Simulation summary

1. orthorhombic Cu1 Ir1 Mn2 (space group Pmmm, No. 47), uniaxially strained by -1.2% along [100]: DFT-PBE calculated energy band gap 0.0 eV
2. ZnHgAsBr (space group P3m1): MS2 calculated energy band gap 0.0 eV
3. YSc2InN4 (space group I-4m2), -1.2% biaxial strain in the (110) plane: mBJ calculated energy band gap 1.7 eV
4. Tl2Na3Ag3Se4 (space group Cm): RPBE calculated energy band gap 1.2 eV
5. monoclinic Cd1 S3 Se1 Zn3 (space group Pm, No. 6), under biaxial strain of +1.5% in the (001) plane: GLLB-SC calculated energy band gap 2.8 eV
6. cubic titanium nitride fluoride (space group F-43m, No. 216): hybrid DFT (HSE06) calculated energy band gap 3.0 eV
7. rhombohedral Mg2 O6 Si1 Sn1 (space group R3, No. 146): AM05 calculated energy band gap 3.7 eV
8. rhombohedral P2 Pb1 Si1 (space group R3m, No. 160): GW (G0W0@PBE) calculated energy band gap 0.5 eV
9. tetragonal hafnium zirconate (space group P-4m2, No. 115), under biaxial strain of -2.25% in the (001) plane: GW (G0W0@PBE) calculated energy band gap 6.0 eV
10. tetragonal Ba1 Ca1 O6 Ti2 (space group P4/mmm, No. 123), constrained to the BaSrTi2O6 lattice: DFT (r2SCAN) calculated energy band gap 2.2 eV
11. rhombohedral C1 Si3 (space group R3m, No. 160), under biaxial strain of -2.4% in the (0001) plane: DFT-PBEsol calculated energy band gap 0.0 eV
12. tetragonal zirconium oxide sulfide, under biaxial strain of -1.5% in the (001) plane: GW (G0W0@PBE) calculated energy band gap 1.5 eV